Na2KH3 (#164) by rev-vdW-DF2 -> E_form -0.24 eV/atom
K2Ti(OH)6 (R-3) by DFT (r2SCAN) -> E_form -1.71 eV/atom
verneite (Al2Ca3Na2F14) by r2SCAN+rVV10 -> E_form -3.92 eV/atom
CeNH (#129) by r2SCAN+rVV10 -> E_form -1.19 eV/atom
TaTlK2S4 (#36) by r2SCAN+rVV10 -> E_form -1.24 eV/atom
NbNaNF3 (#36) by r2SCAN+rVV10 -> E_form -2.58 eV/atom
wurtz-stannite CdAg2GeS4 by r2SCAN+rVV10 -> E_form -0.43 eV/atom
GaHf3 (#194) by DFT (r2SCAN) -> E_form -0.24 eV/atom
Ti3Ni5P4 (Pm) by DFT (r2SCAN) -> E_form -0.97 eV/atom
InGeHSe4 (#3) by r2SCAN+rVV10 -> E_form -0.28 eV/atom
CaVO3(OH) (Cm) by DFT (r2SCAN) -> E_form -2.53 eV/atom
HgNa2S2 (#58) by r2SCAN+rVV10 -> E_form -0.90 eV/atom
In2SiF6 (Fm-3m) by r2SCAN+rVV10 -> E_form -2.75 eV/atom
In2Ba3I8 (#5) by r2SCAN+rVV10 -> E_form -1.56 eV/atom
RbKPb2O3 (R32) by hybrid DFT (HSE06) -> E_form -1.20 eV/atom
ScCuAsP (P4/nmm) by r2SCAN+rVV10 -> E_form -0.87 eV/atom
TlB2N2 (#26) by r2SCAN+rVV10 -> E_form -1.01 eV/atom
PdSb5 (#164), spin polarization neglected by DFT (r2SCAN) -> E_form -0.05 eV/atom
Ag2Cs2Cl (#123) by vdW-DF3-opt2 -> E_form -0.79 eV/atom
1T-platinum(IV) selenide (#164) by r2SCAN+D4 -> E_form -0.45 eV/atom
PbBr4 (C2/m) by DFT (r2SCAN) -> E_form -0.60 eV/atom
lithium aluminum disulfide (LiAlS2) (#122) by r2SCAN+rVV10 -> E_form -1.47 eV/atom
Be4LaCaC4 (#123) by DFT (r2SCAN) -> E_form -0.02 eV/atom
In3Hg (#166) by DFT (r2SCAN) -> E_form -0.01 eV/atom